Simulation summary

With r2SCAN, we obtain for ZnSiN2 (I-42d) a computed minimum direct energy gap of 3.91 eV.

Calculations on RbAuTe (Pmma) with HSE06 yield a computed minimum direct energy gap of 1.52 eV.

Calculations on TlBiTeI2 (P21/m) with rev-vdW-DF2 yield a computed minimum direct energy gap of 0.83 eV.

With r2SCAN, we obtain for Li2CuNi2O5 (Cm) a computed minimum direct energy gap of 0.69 eV.

Calculations on half-Heusler YPdSb with HSE06 yield a computed minimum direct energy gap of 1.33 eV.

With HSE06, we obtain for CaYReH6 (F-43m) a computed minimum direct energy gap of 3.06 eV.

Calculations on RbBaSb (F-43m) with HSE06 yield a computed minimum direct energy gap of 1.85 eV.

Calculations on K2B2S3O13 (R32) with HSE06 yield a computed minimum direct energy gap of 7.53 eV.

Calculations on LuAlSe3 (Pnma) with HSE06 yield a computed minimum direct energy gap of 2.49 eV.

With HSE06, we obtain for RbNaO (P4/nmm) a computed minimum direct energy gap of 3.72 eV, a crystallographic density Dx of 3.83 g/cm3 and a ΔE vs. competing phases of 4 meV/atom.

With r2SCANh, we obtain for NaMgN (P4/nmm) a computed minimum direct energy gap of 2.08 eV, a crystallographic density Dx of 2.53 g/cm3 and a ΔE vs. competing phases of 91 meV/atom.

With HSE06, we obtain for Mg3TeSeS (Cc) a computed minimum direct energy gap of 3.60 eV.

Calculations on Cs2MnO3 (I212121) with r2SCAN+U yield a computed minimum direct energy gap of 2.16 eV.

Calculations on CsHgSeF (C2/m) with HSE06 yield a computed minimum direct energy gap of 3.25 eV, a crystallographic density Dx of 4.90 g/cm3 and a ΔE vs. competing phases of 74 meV/atom.

Calculations on LaCuW2O8 (P-1) with HSE06 yield a computed minimum direct energy gap of 2.82 eV.

Calculations on Ra2InO3Cl (P4/nmm) with HSE06 yield a computed minimum direct energy gap of 3.46 eV.

With r2SCAN+U, we obtain for Cs2RbCoF6 (Fm-3m) a computed minimum direct energy gap of 2.60 eV.

Calculations on NaTlF2 (P4/mmm) with HSE06 yield a computed minimum direct energy gap of 4.21 eV.

With HSE06, we obtain for CsPO2F2 (I41md) a computed minimum direct energy gap of 6.98 eV.

Calculations on BaFe2O4 (Cmc21) with r2SCAN+U yield a computed minimum direct energy gap of 3.57 eV.

Calculations on Li3(CN2)(OCN) (P3m1) with HSE06 yield a computed minimum direct energy gap of 4.10 eV.

Calculations on RbSmSe2 (R-3m) with PBE (remark: 4f levels left out) yield a computed minimum direct energy gap of 2.51 eV.

Calculations on Ga2HfTe4 (P-3m1) with HSE06 yield a computed minimum direct energy gap of 1.30 eV.

Calculations on Cu2InVS4 (P2) with HSE06 yield a computed minimum direct energy gap of 2.17 eV.